{"compound": "cobalt platinum phosphide CoPtP", "space_group": "P4/nmm, tetragonal", "method": "DFT-r2SCAN", "density of states at the Fermi level [per eV per atom]": 0.24}
{"compound": "Mn-Pt-Cu compound MnPt4Cu3", "space_group": "I4/mmm, tetragonal", "method": "DFT-r2SCAN", "density of states at the Fermi level [per eV per atom]": 0.41}
{"compound": "iron palladium arsenide FePdAs6", "space_group": "C2/m, monoclinic", "method": "DFT-r2SCAN", "density of states at the Fermi level [per eV per atom]": 0.014}
{"compound": "calcium iridium boride CaIr4B4", "space_group": "P4_2/nmc, tetragonal", "method": "DFT-r2SCAN", "density of states at the Fermi level [per eV per atom]": 0.37}
{"compound": "V-Cr-Co compound V2CrCo3", "space_group": "Cmmm, orthorhombic", "method": "DFT-r2SCAN", "density of states at the Fermi level [per eV per atom]": 0.94}
{"compound": "Y4Se3S", "space_group": "Cmmm, orthorhombic", "method": "DFT-r2SCAN", "density of states at the Fermi level [per eV per atom]": 0.37}
{"compound": "Sc4Mg3Ag", "space_group": "P4/mmm", "method": "DFT-r2SCAN", "density of states at the Fermi level [per eV per atom]": 0.75}
{"compound": "nickel cobalt oxide Ni4CoO8", "space_group": "C2/m, monoclinic", "method": "r2SCAN+U", "density of states at the Fermi level [per eV per atom]": 0.12}
{"compound": "K3U2TiS6", "space_group": "C2/m", "method": "DFT-r2SCAN", "density of states at the Fermi level [per eV per atom]": 0.26}
{"compound": "PbMnO3", "space_group": "P2/c", "method": "r2SCAN+U+rVV10", "density of states at the Fermi level [per eV per atom]": 0.11}
{"compound": "Ca2Ni6BP", "space_group": "R-3m, rhombohedral", "method": "DFT-r2SCAN", "density of states at the Fermi level [per eV per atom]": 0.60}
{"compound": "chromium rhodium germanide CrRh4Ge2", "space_group": "R-3m, rhombohedral", "method": "DFT-r2SCAN", "density of states at the Fermi level [per eV per atom]": 0.28}